Calculated properties

The (010) facet of BaPd2Al5 (No. 71) (film thickness 11.0 Å) was studied in HSE (remark: doubtful: it includes the strain energy of another functional's geometry), where its surface energy equals 1.17 J/m2.
The (100) surface of IrPd3 (I4/mmm) (7.8 Å film) was studied in HSE (remark: doubtful: it includes the strain energy of another functional's geometry), where its surface energy equals 1.84 J/m2.